DFT results

r²SCAN+rVV10 gives the point defect V_Cl⁰ in triclinic Ca2NiTe4O10Cl2 in P-1, triclinic (38-atom host supercell) a calculated largest gap near E_F of 0.517 eV and a calculated energy separation between the highest filled and lowest empty states of 0.517 eV.